Computed values

* tetragonal TiSiC2 (No. 115), +0.8% uniaxial strain along [100]: r²SCAN (remark: without LO-TO splitting) highest-frequency Γ mode without LO–TO splitting 769 cm^-1
* orthorhombic Mg3Rh2Cu (No. 65): r²SCAN (remark: without LO-TO splitting) highest-frequency Γ mode without LO–TO splitting 339 cm^-1